[transition-state theory on HSE06-D3(BJ)//r2SCAN+rVV10] adsorbate-free α-Al2O3(0001), etch step CF4(g) → CF2 (on 1 O) + 2 F (each on 1 Al) (CF4 breaking its C-F bond), 1.37 nm² slab cell (remark: not checked against measurements): log10 of the rate of crossing the barrier in s⁻¹ (from the gas at 1 Torr, per free site, 25 °C) = -25.3, log10 of the rate of crossing the barrier in s⁻¹ (from the gas at 1 Torr, per free site, 250 °C) = -13.5, log10 of the rate of crossing the barrier in s⁻¹ (from the gas at 1 Torr, per free site, 600 °C) = -7.1, log10 of the rate constant of crossing the barrier in s⁻¹ (from the adsorbed state, 25 °C) = -19.6, log10 of the rate constant of crossing the barrier in s⁻¹ (from the adsorbed state, 250 °C) = -5.9, log10 of the rate constant of crossing the barrier in s⁻¹ (from the adsorbed state, 600 °C) = 1.4
[transition-state theory on RPBE//r2SCAN+rVV10] amorphous InGaZnO4 with a surface OH concentration of 6.9 per nm², reaction O-SnMe3* + H2O → O-SnMe2(OH)* + CH4 (co-reactant's ligand exchange; following O-H* + SnMe4 → O-SnMe3* + CH4; the grafted Sn is bonded to one O of the surface), in-plane supercell area 1.16 nm² (remark: r2SCAN+rVV10 missed its lab check on barriers; a lower path may exist; one patch of a glass that a learned potential made): log10 of the rate of crossing the barrier in s⁻¹ (from the gas at 1 Torr, per free site, 100 °C) = -10.3, log10 of the rate of crossing the barrier in s⁻¹ (from the gas at 1 Torr, per free site, 200 °C) = -7.8, log10 of the rate of crossing the barrier in s⁻¹ (from the gas at 1 Torr, per free site, 300 °C) = -6.1, log10 of the rate of crossing the barrier in s⁻¹ (from the gas at 1 Torr, per free site, 400 °C) = -4.9
[transition-state theory on rev-vdW-DF2//r2SCAN+rVV10] Si(100)-(2×1), with one F on each dimer atom, etch step (*Si)2(*SiF)Si• + HCl(g) → (*Si)2(*SiF)SiCl + H(g) (the dangling bond taking Cl from HCl), 1.18 nm² cell (remark: r2SCAN+rVV10 missed its lab check on barriers; semilocal DFT tends to lower or remove radicals' barriers): log10 of the rate of crossing the barrier in s⁻¹ (from the gas at 1 Torr, per free site, 25 °C) = -4.3, log10 of the rate of crossing the barrier in s⁻¹ (from the gas at 1 Torr, per free site, 250 °C) = -0.7, log10 of the rate of crossing the barrier in s⁻¹ (from the gas at 1 Torr, per free site, 600 °C) = 1.4, log10 of the rate constant of crossing the barrier in s⁻¹ (from the adsorbed state, 25 °C) = 1.0, log10 of the rate constant of crossing the barrier in s⁻¹ (from the adsorbed state, 250 °C) = 6.3, log10 of the rate constant of crossing the barrier in s⁻¹ (from the adsorbed state, 600 °C) = 9.3
[transition-state theory on HSE06-D3(BJ)//r2SCAN+rVV10 with a ωB97M-V cluster correction] α-cristobalite SiO2(101) with 4.9 single silanols per nm², etch step (*O)3SiCl + HF(g) → (*O)3SiF + HCl(g) (HF replacing Cl), 1.63 nm² cell (remark: r2SCAN+rVV10 missed its lab check on barriers; a higher saddle may lie on the way): log10 of the rate of crossing the barrier in s⁻¹ (from the gas at 1 Torr, per free site, 250 °C) = -9.3, log10 of the rate of crossing the barrier in s⁻¹ (from the gas at 1 Torr, per free site, 600 °C) = -4.4, log10 of the rate constant of crossing the barrier in s⁻¹ (from the adsorbed state, 25 °C) = -18.8, log10 of the rate constant of crossing the barrier in s⁻¹ (from the adsorbed state, 250 °C) = -5.2, log10 of the rate constant of crossing the barrier in s⁻¹ (from the adsorbed state, 600 °C) = 2.0
[transition-state theory on RPBE//r2SCAN+rVV10] Ge(100)-(2×1), with one Cl on each dimer atom, etch step H(g) → H (on its neighbour Ge), with the surface's Ge-Ge parted (the first reaction of H• near the Ge-Ge back bond of (*Ge)2(*GeCl)GeCl), 1.28 nm² cell (remark: r2SCAN+rVV10 missed its lab check on barriers; a lower path may exist; another bond may react more easily; semilocal DFT tends to lower or remove radicals' barriers; the saddle may be that of another motion): log10 of the rate of crossing the barrier in s⁻¹ (from the gas at 1 Torr, per free site, 25 °C) = 2.7, log10 of the rate of crossing the barrier in s⁻¹ (from the gas at 1 Torr, per free site, 250 °C) = 3.9, log10 of the rate of crossing the barrier in s⁻¹ (from the gas at 1 Torr, per free site, 600 °C) = 4.5
[transition-state theory on RPBE//r2SCAN+rVV10] GaN (10-10) surface, otherwise clean, reaction NH3(g) + H* → NH2* + H2(g) (exchange with a surface group; the molecule's H atom bonds to the surface group's H atom, and the rest of the molecule stays on the surface) at a surface Ga atom, in-plane supercell area 1.32 nm² (remark: not checked against measurements): log10 of the rate of crossing the barrier in s⁻¹ (from the gas at 1 Torr, per free site, 700 °C) = 0.3, log10 of the rate of crossing the barrier in s⁻¹ (from the gas at 1 Torr, per free site, 900 °C) = 0.9, log10 of the rate of crossing the barrier in s⁻¹ (from the gas at 1 Torr, per free site, 1100 °C) = 1.4, log10 of the rate constant of crossing the barrier in s⁻¹ (from the adsorbed state, 700 °C) = 6.1, log10 of the rate constant of crossing the barrier in s⁻¹ (from the adsorbed state, 900 °C) = 7.5, log10 of the rate constant of crossing the barrier in s⁻¹ (from the adsorbed state, 1100 °C) = 8.6
[transition-state theory on ωB97M-V//r2SCAN+rVV10] Si0.5Ge0.5(100)-(2×1) with its dimer atoms each bearing one H, etch step (*Ge)2(*SiH)GeH + HCl(g) → (*Ge)2(*SiH)GeCl + H2(g) (HCl replacing H), 1.22 nm² slab cell (remark: r2SCAN+rVV10 missed its lab check on barriers; one random arrangement of the alloy): log10 of the rate of crossing the barrier in s⁻¹ (from the gas at 1 Torr, per free site, 25 °C) = -14.8, log10 of the rate of crossing the barrier in s⁻¹ (from the gas at 1 Torr, per free site, 250 °C) = -6.9, log10 of the rate of crossing the barrier in s⁻¹ (from the gas at 1 Torr, per free site, 600 °C) = -2.6, log10 of the rate constant of crossing the barrier in s⁻¹ (from the adsorbed state, 25 °C) = -8.8, log10 of the rate constant of crossing the barrier in s⁻¹ (from the adsorbed state, 250 °C) = 0.3
[transition-state theory on RPBE//r2SCAN+rVV10] β-Si3N4(0001) surface with 6.0 NH2/nm² and 6.0 NH/nm², reaction N-H* + SiH3(NMe2) → N-SiH3* + HNMe2 (first ligand exchange), A_cell = 1.50 nm² (remark: r2SCAN+rVV10 missed its lab check on barriers): log10 of the rate of crossing the barrier in s⁻¹ (from the gas at 1 Torr, per free site, 100 °C) = -21.5, log10 of the rate of crossing the barrier in s⁻¹ (from the gas at 1 Torr, per free site, 200 °C) = -16.9, log10 of the rate of crossing the barrier in s⁻¹ (from the gas at 1 Torr, per free site, 300 °C) = -13.9, log10 of the rate of crossing the barrier in s⁻¹ (from the gas at 1 Torr, per free site, 400 °C) = -11.7
[transition-state theory on RPBE//r2SCAN+rVV10] fluorinated rutile SnO2(110), with 4.7 terminal F and 4.7 bridging F per nm², etch step *SnF + HF(g) → *SnF-F + H (on 1 O) (HF splitting its H-F bond), A_cell = 1.29 nm² (remark: not checked against measurements; sensitive to the slab's thickness): log10 of the rate of crossing the barrier in s⁻¹ (from the gas at 1 Torr, per free site, 25 °C) = -30.9, log10 of the rate of crossing the barrier in s⁻¹ (from the gas at 1 Torr, per free site, 250 °C) = -16.9, log10 of the rate of crossing the barrier in s⁻¹ (from the gas at 1 Torr, per free site, 600 °C) = -9.4
[transition-state theory on HSE06-D3(BJ)//r2SCAN+rVV10] clean Si(001)-2×1 with one C atom at the nearest top-layer site of the same type, not bonded to the site, reaction GeH4(g) → GeH3* + H* (dissociative adsorption) at the two atoms of one dimer (bare Si and bare Si), in-plane supercell area 2.36 nm² (remark: r2SCAN+rVV10 missed its lab check on barriers): log10 of the rate of crossing the barrier in s⁻¹ (from the gas at 1 Torr, per free site, 400 °C) = 4.1, log10 of the rate of crossing the barrier in s⁻¹ (from the gas at 1 Torr, per free site, 600 °C) = 3.8, log10 of the rate of crossing the barrier in s⁻¹ (from the gas at 1 Torr, per free site, 800 °C) = 3.7, log10 of the rate of crossing the barrier in s⁻¹ (from the gas at 1 Torr, per free site, 1000 °C) = 3.7, log10 of the rate constant of crossing the barrier in s⁻¹ (from the adsorbed state, 400 °C) = 10.2, log10 of the rate constant of crossing the barrier in s⁻¹ (from the adsorbed state, 600 °C) = 10.6
[transition-state theory on RPBE//r2SCAN+rVV10] H-passivated Si(001)-2×1, except at the reaction site, with a single subsurface As atom just below that site, reaction SiHCl3(g) → SiHCl2* + Cl* (dissociative adsorption) at the two atoms of one dimer (bare Si and bare Si), in-plane supercell area 2.36 nm² (remark: r2SCAN+rVV10 missed its lab check on barriers): log10 of the rate of crossing the barrier in s⁻¹ (from the gas at 1 Torr, per free site, 400 °C) = -5.7, log10 of the rate of crossing the barrier in s⁻¹ (from the gas at 1 Torr, per free site, 600 °C) = -4.2, log10 of the rate of crossing the barrier in s⁻¹ (from the gas at 1 Torr, per free site, 800 °C) = -3.2, log10 of the rate of crossing the barrier in s⁻¹ (from the gas at 1 Torr, per free site, 1000 °C) = -2.5